DFT results

When GaTi₈C₄ (I4/m, #87) is calculated with DFT (PBEsol), the net moment is 0.00 μB per atom.